Calculated properties

Rb$_2$O$_2$ (space group P6$_3$/mmc, hexagonal) by HSE06 -> calculated minimum direct band gap 4.18 eV
K$_2$CrCl$_4$F (space group P4/mmm, tetragonal) by r2SCAN+U -> ρ 2.39 g cm⁻³
RaOs2O6 (space group Fd-3m) by HSE06 -> ρ 9.10 g cm⁻³
CsAuTe (space group Pmma, orthorhombic) by DD-r2SCANH with spin-orbit coupling -> minimum direct energy gap less the fundamental gap with the dielectric-dependent hybrid DD-r²SCANH 0.00 eV
Br$_2$O$_5$ (space group P2$_1$/c, monoclinic) by r2SCAN+rVV10 -> ρ 3.62 g cm⁻³, cohesive energy 2.14 eV atom⁻¹
MnSbF$_8$ (space group C2/c, monoclinic), double counting: following, kelvin: 600 by PBEsol+DMFT at 600 K, paramagnetic -> E$_g$ (DMFT, paramagnetic) 3.7 eV, DMFT long-time local moment along one axis in the paramagnetic state, maximum over sites 3.9 μB, largest single-axis instantaneous local moment from dynamical mean-field theory 3.98 μB
KPt2Zn2 (space group P-3m1) by r2SCAN -> shear modulus μ 7 GPa, Young's modulus of elasticity 21 GPa
NaBe$_2$(BO$_3$)F$_2$ (space group R32, rhombohedral) by r2SCAN+rVV10 -> magnetization M 0.00 μ_B/atom